Simulation summary

formula, case, method, result
layered hexagonal (held flat) Al0.67Sc0.33N with Ti on 2.08% of the cation sites and C on 2.08% of the anion sites, "stress-free, one quasi-random Al31Sc16TiCN47 cell", r²SCAN+rVV10, "ECN of N 4.6; d_mean(N), bond length 2.015 Å; ECN of C 4.6; d_mean(C), bond length 2.064 Å"
"AlN with dual cation substitution by Mg (16.7%) and Ta (8.33%) in the layered-hexagonal (h-BN-type) phase, layers held planar", "epitaxially strained to the (0001) plane of the wurtzite phase at -3% biaxial strain, single Al36Mg8Ta4N48 SQS", r²SCAN+rVV10, "ECN of N 3.3; d_mean(N), bond length 1.801 Å"
wurtzite Al0.75Sc0.25N with Be on 4.17% of the cation sites and O on 4.17% of the anion sites, "stress-free, one quasi-random Al34Sc12Be2N46O2 cell", r²SCAN+rVV10, "ECN of N 3.8; d_mean(N), bond length 1.917 Å; ECN of O 2.9; d_mean(O), bond length 1.841 Å"
wurtzite Al0.67Sc0.33N containing 2.08 at.% yttrium relative to total cations, "zero external stress, random alloy modelled by one Al31Sc16YN48 SQS", r²SCAN+rVV10, "ECN of N 3.8; d_mean(N), bond length 1.952 Å"
layered h-Al0.67Sc0.33N (constrained flat) with 12.5 cat.% Mg and charge-compensating nitrogen vacancies (4.17% of N sites), "zero external stress, random alloy modelled by one Al26Sc16Mg6N46 SQS", r²SCAN+rVV10, "ECN of N 4.5; d_mean(N), bond length 2.019 Å"
rocksalt-structured AlN with 12.5% of its cation sites taken by Zn and 12.5% by Ti, "zero external stress, random alloy modelled by one Al36Zn6Ti6N48 SQS", r²SCAN+rVV10, "ECN of N 5.9; d_mean(N), bond length 2.044 Å"
wurtzite GaN co-doped with Li (12.5% of cation sites) and Hf (25% of cation sites), "zero external stress, random alloy modelled by one Ga30Hf12Li6N48 SQS", r²SCAN+rVV10, "ECN of N 3.9; d_mean(N), bond length 1.989 Å"
wurtzite AlN co-doped with Mg (12.5% of cation sites) and Ge (12.5% of cation sites), "zero external stress, random alloy modelled by one Al36Mg6Ge6N48 SQS", r²SCAN+rVV10, "ECN of N 3.9; d_mean(N), bond length 1.898 Å"